First-principles data

Q: What does ωB97M-V/SMD//B3LYP-D4 with no outer waters give for [Mg(C₆H₆O₇)(H₂O)₃](aq) (octahedral, singlet, ligand bound by 1 alcohol OH and 2 carboxyl O, protonated at carboxyl O and coordinated alcohol O; ligand, in any protonation state: citrate)?
A: The intrinsic atomic orbital charge on Mg is 1.65 e, the intrinsic atomic orbital charge on the citrate ligand is -1.81 e, the mean intrinsic atomic orbital charge per water ligand is 0.06 e and the intrinsic atomic orbital charge on the most positive H is 0.436 e.